First-principles data

formula	case	functional	remark	log10[uptake rate on W(110) / uptake rate on Si3N4] at 150 °C	log10[uptake rate on W(110) / uptake rate on Si3N4] at 250 °C	log10[uptake rate on W(110) / uptake rate on Si3N4] at 350 °C
bare W(110) versus amorphous Si3N4 with 4.3 NH2 and 4.3 NH per nm²	initial uptake of tetrakis(dimethylamido)hafnium after the inhibitor CF3COOH (100 Pa; a layer with a one-molecule gap in each cell wherever it stays), precursor at 10 Pa	transition-state theory on r²SCAN+rVV10 (no better than guessing on published processes)	this method missed its lab check on sticking probabilities; first steps on ideal surfaces, not a film's selectivity; one patch of a glass that a learned potential made; the slab has a lower form; this approach missed its lab check on selectivity; uptake on Si3N4 is rough; uptake on W(110) is rough	8.6	8.8	8.9